Calculated properties

crystal	symmetry	case	functional	work function φ [eV]
monoclinic Hf6C5N	C2/m, monoclinic	(131) surface plane	r²SCAN	3.54
orthorhombic YNiGa2	Cmcm, orthorhombic	(010) surface plane, treated as non-magnetic	r²SCAN	2.85